Calculated properties

V12Sn3Bi (Pmmm) / r2SCAN meta-GGA / distance between nearest vanadium atoms: 2.39 Å / shortest V–Sn bond length: 2.76 Å / shortest V–Bi bond length: 2.80 Å
Mg₃Rh₄Sn₄ (Immm) / r2SCAN meta-GGA / shortest Rh–Sn bond length: 2.60 Å / shortest Mg–Rh bond length: 2.81 Å
Sc₂Hf₃Al (Cmmm) / r2SCAN meta-GGA / shortest Sc–Al bond length: 3.05 Å / shortest Sc–Hf bond length: 3.07 Å / distance between nearest hafnium atoms: 3.09 Å
Ni₇AlP₂ (I4/mmm) / r2SCAN meta-GGA / shortest Ni–P bond length: 2.19 Å / shortest Ni–Al bond length: 2.52 Å / distance between nearest nickel atoms: 2.52 Å
Fe₂V₃P₆O₂₄Te (P1) / r2SCAN+U / shortest P–O bond length: 1.50 Å / shortest V–O bond length: 1.88 Å / shortest Fe–O bond length: 2.09 Å / shortest O–Te bond length: 2.10 Å
RbSnF₅ (C2/c) / r2SCAN meta-GGA / shortest Sn–F bond length: 1.93 Å / shortest Rb–F bond length: 2.74 Å
YCoP (P-6m2) / r2SCAN meta-GGA / shortest Co–P bond length: 2.21 Å / shortest Y–Co bond length: 2.99 Å
ZnScTe (R-3m) / r2SCAN+rVV10 / distance between nearest zinc atoms: 2.52 Å / shortest Zn–Te bond length: 2.86 Å / shortest Sc–Te bond length: 2.87 Å
Y₃OsO₇ (C222₁) / r2SCAN meta-GGA / shortest Os–O bond length: 1.95 Å / shortest Y–O bond length: 2.20 Å
La3YFe4O12 (Pm) / r2SCAN+U / shortest Fe–O bond length: 1.99 Å / shortest Y–O bond length: 2.28 Å / shortest La–O bond length: 2.39 Å
Ba2NiSbO6 (Fm-3m) / r2SCAN+U / shortest Sb–O bond length: 1.99 Å / shortest Ni–O bond length: 2.06 Å / shortest Ba–O bond length: 2.86 Å
NaPb₂ICl₄ (C2/m) / r2SCAN+rVV10 / shortest Na–Cl bond length: 2.85 Å / shortest Pb–Cl bond length: 2.85 Å / shortest Pb–I bond length: 3.33 Å
LaPd₇Bi₂ (I4/mmm) / r2SCAN meta-GGA / shortest Pd–Bi bond length: 2.78 Å / shortest La–Pd bond length: 2.90 Å
Na₂U₂SiO₈F₂ (I4₁/amd) / r2SCAN meta-GGA / shortest Si–O bond length: 1.62 Å / shortest U–O bond length: 1.82 Å / shortest U–F bond length: 2.21 Å / shortest Na–F bond length: 2.30 Å
ordered Ba₃GaI₁.₅Br₀.₅ (C2/m) / r2SCAN+rVV10 / shortest Ba–Ga bond length: 3.30 Å / shortest Ba–Br bond length: 3.41 Å / shortest Ba–I bond length: 3.59 Å
NdCdCr₂O₈ (I-4m2) / r2SCAN+U / shortest Cr–O bond length: 1.65 Å / shortest Nd–O bond length: 2.37 Å / shortest Cd–O bond length: 2.40 Å